crystal	system	functional	remark	energy of the transition state less that on the clean surface, both relative to the gas [eV]
surface step Ni(CH2CHCH2)* → Ni* + CH2CHCH2* on the Si-terminated (111) facet of NiSi2 at 7.8 Si/nm² precoverage	1.15 nm² cell	RPBE//rev-vdW-DF2	the saddle has no imaginary mode on a rigid slab; DFT didn't follow the whole path; the clean surface's value is doubtful; it binds differently on the clean surface	0.58
Ru(acac)2(CO)2(ads) → Ru(acac)2(CO)(ads) + CO(ads) on Al-precovered Ru(0001) (13.2 Al/nm²)	1.59 nm² cell, acac: acetylacetonate	optB88-vdW//rev-vdW-DF2	the same calculation in rev-vdW-DF2 missed its lab check on clean surfaces' barriers; the barrier may be far too high, as the path may not begin at the reactant's lowest pose; the surface itself rearranges; the search may have missed a lower arrangement of the layer; it binds differently on the clean surface	0.55
reaction Mo(PhMe)2* → Mo(cyclo[C(CH2)CHCHCHCHCH])(PhMe)* + H* on Mo(110) precovered with 9.1 NH per nm²	1.75 nm² cell	RPBE//rev-vdW-DF2	the layer has a lower arrangement that the search missed; the barrier may be too high, as the path starts above the reactants' lowest state; the layer rearranges into a higher form than its reference, and a lower one may exist	2.19
reaction ScCp2Cl* → Sc(cyclo[CCHCHCHCH])CpCl* + H* on Al/Sc-terminated Al3Sc(111) precovered with 6.9 CH3 per nm²	2.03 nm² cell	rev-vdW-DF2	this method missed its lab check on clean surfaces' barriers; the barrier may be far too high, as the path may not begin at the reactant's lowest pose; the surface itself rearranges; the layer rearranges into a higher form than its reference, and a lower one may exist; it binds differently on the clean surface	1.87
the reaction SiH3N(CH3)2* → SiH2N(CH3)2* + H* on Ni/Si-terminated NiSi(111) precovered with 1.9 (EtCp) per nm²	1.54 nm² cell	r2SCAN+rVV10//rev-vdW-DF2	the same calculation in rev-vdW-DF2 missed its lab check on clean surfaces' barriers; the saddle has no imaginary mode on a rigid slab; the saddle is mainly another motion than the bond's breaking; the clean surface's cell may differ in width; the clean surface's value is doubtful	0.54
surface reaction MoI4* → MoI3* + I* on silicon-terminated Mo3Si(110) precovered with 7.4 CH3/nm²	1.35 nm² cell	r2SCAN+rVV10//rev-vdW-DF2	the same calculation in rev-vdW-DF2 missed its lab check on clean surfaces' barriers; the layer has a lower arrangement that the search missed; the layer rearranges into a higher form than its reference, and a lower one may exist; only an estimate, as no saddle converged; it binds differently on the clean surface	3.24
the reaction Co(CH2CHCH2)(CO)3* → Co(CH2CHCH)(CO)3* + H* on Co/Si-terminated CoSi(100) precovered with 3.8 CO per nm²	1.56 nm² cell	r2SCAN+rVV10//rev-vdW-DF2	the same calculation in rev-vdW-DF2 missed its lab check on clean surfaces' barriers; the clean surface was searched harder than the layer; the slab's lower magnetic state isn't used; the clean surface's value is doubtful; the clean surface's cell may differ in width; it binds differently on the clean surface	0.36
surface step chd* → cyclo[CH2CHCHCHCHCH]* + H* on the Rh(111) surface carrying 3.0 preadsorbed PF3 per nm²	1.01 nm² cell, chd: 1,3-cyclohexadiene	RPBE//rev-vdW-DF2	the saddle is mainly another motion than the bond's breaking; the clean surface's value is doubtful	0.73
surface reaction SiH2Cl2* → SiHCl2* + H* on silicon-terminated NbSi2(10-12) precovered with 3.9 N(CH3)2/nm²	1.53 nm² cell	optB88-vdW//rev-vdW-DF2	the same calculation in rev-vdW-DF2 missed its lab check on clean surfaces' barriers; the surface itself rearranges; the layer rearranges into a higher form than its reference, and a lower one may exist; getting through the layer probably has a higher barrier; it binds differently on the clean surface	0.59
surface reaction Ir(acac)3(ads) → Ir(acac)2(ads) + acac(ads) on Ir(211) at an initial Al coverage of 4.4 nm⁻²	1.82 nm² cell, acac: acetylacetonate	r2SCAN+rVV10//rev-vdW-DF2	the same calculation in rev-vdW-DF2 missed its lab check on clean surfaces' barriers; DFT didn't follow the whole path; the clean surface's value is doubtful	0.31
reaction SiH3CH3* → SiH2CH3* + H* on Si-terminated IrSi(011) (axes b < a < c) precovered with 4.4 PF3 per nm²	1.57 nm² cell	optB88-vdW//rev-vdW-DF2	the same calculation in rev-vdW-DF2 missed its lab check on clean surfaces' barriers; the clean surface's value is doubtful	0.27
HF* decomposition into F* + H* on aluminum/iridium-terminated IrAl(110) with 11.7 F per nm² already adsorbed	1.02 nm² cell	r2SCAN+rVV10//rev-vdW-DF2	the same calculation in rev-vdW-DF2 missed its lab check on clean surfaces' barriers; the layer has a lower arrangement that the search missed; the surface itself rearranges; counts from the reactant's rearranged layer; the top may be too high, as its layer is in a higher form than the reactant's; may include a further rebuilding of the surface	0.01
reaction Si2Cl6* → 2 SiCl3* on Si-terminated tetragonal MoSi2(112) precovered with 3.0 (Cp) per nm²	1.65 nm² cell	rev-vdW-DF2	this method missed its lab check on clean surfaces' barriers; the surface itself rearranges; the layer rearranges into a higher form than its reference, and a lower one may exist; the search may have missed a lower arrangement of the layer; the clean surface's value is doubtful; DFT didn't follow the whole path; the clean surface's cell may differ in width; further bonds break past the saddle	1.44
the reaction SiH3N(CH3)2* → SiH2N(CH3)2* + H* on Si-terminated CoSi2(111) precovered with 2.7 Me-amd per nm²	1.49 nm² cell, Me-amd: N,N'-dimethylacetamidinate	optB88-vdW//rev-vdW-DF2	the same calculation in rev-vdW-DF2 missed its lab check on clean surfaces' barriers; the layer has a lower arrangement that the search missed; the clean surface was searched harder than the layer; it binds differently on the clean surface; the clean surface's cell may differ in width; the clean surface's value is doubtful	0.75
SiH3N(CH3)2* dissociation to N(CH3)2* and SiH3* on Si-precovered, Si-terminated TaSi2(10-12) (11.8 added atoms/nm²)	1.53 nm² cell	rev-vdW-DF2	this method missed its lab check on clean surfaces' barriers; it binds differently on the clean surface	0.80
reaction Si2Cl6* → 2 SiCl3* on Si-terminated C54-TiSi2(111) precovered with 3.7 CH3CH(CH3)O per nm²	1.36 nm² cell	RPBE//rev-vdW-DF2	the barrier may be too high, as the path starts above the reactants' lowest state; the surface itself rearranges; the layer rearranges into a higher form than its reference, and a lower one may exist; only an estimate, as no saddle converged; the clean surface's value is doubtful	1.37
Cl loss from SiH3Cl* to give SiH3* and Cl* on the Si-terminated (112) facet of tetragonal-phase WSi2 already carrying 6.4 Br adatoms per nm²	1.24 nm² cell	RPBE//rev-vdW-DF2	the layer has a lower arrangement that the search missed; the surface itself rearranges; the layer rearranges into a higher form than its reference, and a lower one may exist; it binds differently on the clean surface	2.32
reaction Ni(EtCp)2* → Ni(EtCp)* + (EtCp)* on Al/Ni-terminated NiAl(110) precovered with 2.4 (EtCp) per nm²	1.64 nm² cell	optB88-vdW//rev-vdW-DF2	the same calculation in rev-vdW-DF2 missed its lab check on clean surfaces' barriers; the layer rearranges into a higher form than its reference, and a lower one may exist; the search may have missed a lower arrangement of the layer; DFT didn't follow the whole path; the saddle is mainly another motion than the bond's breaking; the clean surface's value is doubtful	1.58
reaction Cu(Me-amd)* → Cu* + Me-amd* on Al-terminated θ-CuAl2(001) precovered with 16.4 H per nm²	1.46 nm² cell, Me-amd: N,N'-dimethylacetamidinate	r2SCAN+rVV10//rev-vdW-DF2	the same calculation in rev-vdW-DF2 missed its lab check on clean surfaces' barriers; the saddle has no imaginary mode on a rigid slab; the surface itself rearranges; the layer rearranges into a higher form than its reference, and a lower one may exist; the search may have missed a lower arrangement of the layer; may include a further rebuilding of the surface; the clean surface was searched harder than the layer	-0.36
the reaction Si2H6* → SiH3SiH2* + H* on Si-terminated PtSi(011) (axes b < a < c) precovered with 5.1 F per nm²	1.58 nm² cell	RPBE//rev-vdW-DF2	it binds differently on the clean surface	0.44
TaCl* dissociation to Ta* + Cl* on Al-terminated Al3Ta(110) at a preadsorbed I density of 2.9 nm⁻²	1.4 nm² cell	r2SCAN+rVV10//rev-vdW-DF2	the same calculation in rev-vdW-DF2 missed its lab check on clean surfaces' barriers	-1.23
reaction Ru(acac)2(CO)2* → Ru(acac)(CO)2* + acac* on Al-terminated RuAl(100) precovered with 14.9 Al per nm²	1.61 nm² cell, acac: acetylacetonate	optB88-vdW//rev-vdW-DF2	the same calculation in rev-vdW-DF2 missed its lab check on clean surfaces' barriers; the layer is metastable; the clean surface was searched harder than the layer; DFT didn't follow the whole path; it binds differently on the clean surface	2.43
the reaction AlH3(N(CH3)3)* → AlH2(N(CH3)3)* + H* on Al-terminated Al3Ti(110) precovered with 7.1 Br per nm²	1.4 nm² cell	optB88-vdW//rev-vdW-DF2	the same calculation in rev-vdW-DF2 missed its lab check on clean surfaces' barriers; the layer has a lower arrangement that the search missed; the surface itself rearranges; the layer rearranges into a higher form than its reference, and a lower one may exist; the search may have missed a lower arrangement of the layer; may include a further rebuilding of the surface; it binds differently on the clean surface	0.47
reaction Si2H6* + Cl* → SiH3SiH2* + HCl* on Si-terminated MnP-type RhSi(011) (axes b < a < c) precovered with 8.8 Cl per nm²	1.58 nm² cell	optB88-vdW//rev-vdW-DF2	the same calculation in rev-vdW-DF2 missed its lab check on clean surfaces' barriers; the clean surface was searched harder than the layer; DFT didn't follow the whole path; it binds differently on the clean surface	1.03